First-principles data

Within PBEsol, Ti2NbPt3 (Amm2, #38) is found to have a computed band gap of 0.0 eV.
Within HSE06, CsCrTeO6 (P312) (at 5 GPa) is found to have a computed band gap of 2.6 eV.